[SevenNet-0 (machine-learned potential)] tetragonal Ni2PdSi2 (P4/mbm) (remark: without LO-TO splitting): maximum zone-center phonon frequency (no LO-TO splitting) = 351 1/cm
[HSE06+D3] monoclinic SiBr2Cl (C2/m), 1.5 GPa (remark: without LO-TO splitting): maximum zone-center phonon frequency (no LO-TO splitting) = 605 1/cm